First-principles data

compound & space group & case & theory & computed direct gap E$_g$,dir [eV] \\
\hline
triclinic Ga2ZnSeSTe2 & P1 & ε_biax = -3% in the (100) plane & DD-PBE0 & 2.038 \\
BeCu$_2$BrCl$_3$ & Cm, no. 8 & -0.8% biaxial strain in the (010) plane & r2SCAN & 2.528 \\
ZrSSe & P3m1, no. 156 & at 1.5 GPa & r²SCAN+D3(BJ) & 1.467 \\
KNbO3 & Amm2 & +1.2% biaxial strain in the (001) plane & DD-RSH-CAM & 5.364 \\